Calculated properties

Q: What does vdW-DF3-opt2 give for the (0 1 0) surface of yttrium scandium aluminum oxide Y2ScAlO6 (space group #14) (thickness t = 11.1 Å)?
A: The electron affinity is 2.97 eV.

Task: estimate the rev-vdW-DF2 result for Cu_Ni in nickel hafnium germanide Ni2HfGe2 (space group #139) (x_Cu = 10%).
Answer: D(E) averaged from about 0.4 eV below to about 0.4 eV above E_F 0.536 states/eV per atom

Q: What does HSE give for AsN2PV4 (space group #187)?
A: The theoretical E_gap is 0.00 eV.

Task: estimate the r2SCAN+rVV10 result for the (0 0 1) surface of Mn-Pt-Zn compound MnPt2Zn8 (space group #71) (thickness t = 10.5 Å) (remark: not the ground state).
Answer: work function 4.47 eV

Task: estimate the TM result for P_As (site 3 of 3) in calcium niobium nickel arsenide Ca2NbNi3As4 (space group #21) (sublattice concentration 1/12) (remark: doubtful: it includes the strain energy of another functional's geometry).
Answer: substitution energy -0.34 eV

Task: estimate the GGA-PBEsol result for a fluorite O2Pa(1 1 0) slab (thickness t = 5.7 Å).
Answer: D(E) averaged from about 0.2 eV below to about 0.2 eV above E_F 1.516 states/eV per atom

Task: estimate the r2SCAN+rVV10 result for V_Ge^{0} in titanium ruthenium iron germanide TiRuFeGe (space group #216) (32-atom simulation cell) (remark: doubtful).
Answer: total spin magnetic moment of the cell 3.906 Bohr magnetons and largest single-site spin moment (m_max) 1.843 Bohr magnetons

Task: estimate the TASK result for CdPb3S2Se2 (space group #166).
Answer: theoretical largest gap near E_F 1.496 eV and theoretical gap between the highest occupied and lowest unoccupied levels 1.496 eV

Task: estimate the TASK result for the (010) surface of KBr2 (space group C2/m) (7.4 Å film).
Answer: electron affinity 3.42 eV

Q: What does GGA-PBEsol give for the (1 0 0) surface of Ta-Ru-Cu compound TaRuCu2 (space group #139) (thickness t = 7.3 Å)?
A: The work function is 4.66 eV.

Task: estimate the MACE-MPA-0 (machine-learned potential) result for Cl5Cs2MoO (space group #107).
Answer: G_Hill 3.07 GPa, VRH-averaged elastic modulus E 8.16 GPa, elastic stiffness coefficient c11 7.99 GPa, elastic stiffness coefficient c12 4.96 GPa, elastic stiffness coefficient c13 9.36 GPa and elastic stiffness coefficient c33 27.43 GPa

Task: estimate the GGA-PBEsol result for Ba2Pd6SiAs (space group R-3m).
Answer: frequency of the lowest Γ-point optical mode (negative values denote imaginary frequencies) 47.22 cm^-1